Computed values

## WMoC2 (space group P-3m1), In substituting for Mo, 25% In
PBE results
electronic DOS in a window of about ±0.4 eV centered on the Fermi energy: 0.332 states/eV per atom